First-principles data

According to r²SCAN, monoclinic Rh3Pt4As8P6 in No. 10 has a density ρ of 8.64 g/cc, a signed distance to the hull of all other phases (positive above) of 65 meV atom⁻¹, a cohesive energy (E_coh) of 4.51 eV per atom and a DOS at the Fermi level of 0.13 per eV per atom.

At the r²SCAN level, tetragonal Cu2CdHfS4 in No. 111 shows a modulus of rigidity of 17 GPa and a Young's modulus E of 46 GPa.

At the r²SCAN level, the (10-10) surface of MgHfS2 in P63/mmc shows a surface energy per unit area of 1.0 J/m^2.

According to r2SCAN+rVV10, rhombohedral VSb2I2 in No. 166 (remark: the magnetic order is undecided) has a magnetic moment of 0.6 μB/atom.

According to r2SCAN+U, monoclinic LiCuO2 in No. 15 has a mean atomic volume of 9 A^3/atom.

According to r2SCAN+rVV10, NbGaGe in P3212 has a magnetic moment of 0.0 μB/atom.

At the r2SCAN+rVV10 level, monoclinic Th2CdZnAs2N2 in No. 10 shows an E_f of -1.3 eV per atom.

At the HSE level, VS in P42/mcm shows a computed minimum direct band gap of 2.02 eV.